[rev-vdW-DF2] orthorhombic pentafluorophenylsilver (Cmcm), boron incorporated on the carbon sublattice (B_C) (site 1 of 4), dopant: B, 8.33% (remark: doubtful: the moment doesn't fit the electron count, so bands are partly filled on this k-mesh): net spin magnetization integrated over the cell = 0.859 Bohr magnetons, largest local magnetic moment (spin contribution) = 0.131 Bohr magnetons
[PBEsol] rhombohedral bismuth ruthenium fluoride BiRuF6 (R-3): density of states within about 0.4 eV of the Fermi energy = 0.551 states/eV per atom, spin polarization ratio near the Fermi energy = -82.95 %, largest local magnetic moment (spin contribution) = 0.683 Bohr magnetons
[r2SCAN] TiSn3S4Te4 (Cm), neutral S-on-Sn antisite (next to 3 S and 3 Te), 24-atom cell, from the pure elements (remark: doubtful: the cell, or its vacuum, may be too small for this result): defect formation energy = 1.41 eV
[HSE06] trigonal manganese disulfide (P-3m1), two-dimensional (2D) nanosheet, 3L (remark: doubtful): electron affinity = 5.72 eV
[HSE06] rhombohedral LaIrAl2 intermetallic (R3m): density of states within about 0.4 eV of the Fermi energy = 0.580 states/eV per atom
[HISS+SOC] Rh2B (Pnnm), (001) surface, 6.3 Å film: density of states within about 0.2 eV of the Fermi energy = 0.479 states/eV per atom
[HSE06] rhombohedral GeBi2Te4 (R-3m), lutetium incorporated on the bismuth sublattice (Lu_Bi), site fraction 1/8: calculated largest energy gap near the Fermi level = 1.166 eV, calculated highest occupied to lowest unoccupied eigenvalue gap = 1.166 eV; vs experiment: undoped GeBi2Te4 (R-3m): band gap = 0.18 eV
[HSE06+D3(BJ)] monoclinic ordered WS1.5Te0.5 (C2/m), two-dimensional (2D) nanosheet, 1-layer-thick film (remark: doubtful): hole conductivity effective mass (directional harmonic mean) = 0.435 m0
[rev-vdW-DF2] trigonal TaMoSi2C4 (P3m1), tungsten incorporated on the molybdenum sublattice (W_Mo), site fraction 1/4: density of states within about 0.4 eV of the Fermi energy = 0.352 states/eV per atom
[HSE06] cubic SrMgRh4 intermetallic (F-43m), neutral interstitial oxygen atom (O_i), 24-atom supercell, referenced to the pure elements (remark: doubtful: it includes the strain energy of another functional's geometry): defect formation energy = -1.68 eV
[r2SCAN+SOC] orthorhombic hafnium scandium niobium carbide Hf4ScNb11C16 (Immm): density of states within about 0.4 eV of the Fermi energy = 0.301 states/eV per atom
[PBEsol] rhombohedral barium lead scandium oxide BaPb2Sc4O9 (R-3m): cell volume per atom = 13.9 Å3/atom